{"formula": "hydroxylated monoclinic ZrO2 (001) facet with 7.5 μ-OH groups per nm²", "case": "surface Zr atom (bonded to 6 O, and to Cl of the adsorbate; 1.1 Å below the adsorbate-free surface's top heavy atom) beside the adsorbed product of the step O-H* + AlMe2Cl → O-AlMeCl* + CH4, coverage = 0.93/nm2", "xc": "r²SCAN ΔSCF on r²SCAN+rVV10 geometries", "remark": "its lab check passed, but had no case like this; the product may have lower forms; less sure for a transition metal in a compound", "Zr 3d5/2 BE shift from the substrate signal [eV]": 0.01, "ΔBE_initial(Zr 3d5/2) vs. substrate peak [eV]": -0.13, "Zr 3d5/2 final-state shift vs. the substrate line [eV]": 0.14}